DFT results

crystal	symmetry	method	remark	heat of formation [eV atom⁻¹]	experiment
Pt2RuNiSi4	Pm, monoclinic	PBEsol	doubtful: it includes the strain energy of another functional's geometry	-0.66	-
La2TiFeO6	P4/mmm, tetragonal	revTPSS	doubtful: it includes the strain energy of another functional's geometry	-2.88	-
Sr2TiPbO6	Amm2, orthorhombic	SevenNet-l3i5 (machine-learned potential)	-	-2.37	-
Hf2ZrS3Se3	P3m1	PET-MAD-S 1.6+D3(BJ) (machine-learned potential)	-	-1.73	-
Sn6SbAs3	R-3m, rhombohedral	r2SCAN+D3(BJ)	-	0.27	-
Si2CGe	Pmm2, orthorhombic	rev-vdW-DF2	-	0.38	-
K4BiVCl12	R-3m, rhombohedral	PBEsol	-	-1.46	-
PbGa2O4	Ama2	r2SCAN	doubtful: it includes the strain energy of another functional's geometry	-1.86	-
Sn3Si7	R3m, rhombohedral	PET-MAD-S 1.6 (machine-learned potential)	-	0.16	-
SiGa	I-4m2, tetragonal	PBE	-	0.27	-
fluorite-type Al2Cu	-	PET-MAD-S 1.6 (machine-learned potential)	-	-0.20	Al2Cu (I4/mcm): formation enthalpy = -9.75 kcal/mol (298 K)
TaNb5AsP5	Cm, monoclinic	PET-MAD-S 1.6 (machine-learned potential)	-	-1.04	-
V3Co	Pm-3n	TPSS	doubtful: it includes the strain energy of another functional's geometry	-0.19	-
Li2LaBiS4	C2/m, monoclinic	vdW-DF	-	-1.48	-
Sr3Ir2S7	C2/m, monoclinic	r2SCAN	doubtful: it includes the strain energy of another functional's geometry	-1.17	-
Ni3Au3Sn2	Amm2, orthorhombic	PW91	doubtful: it includes the strain energy of another functional's geometry	0.05	-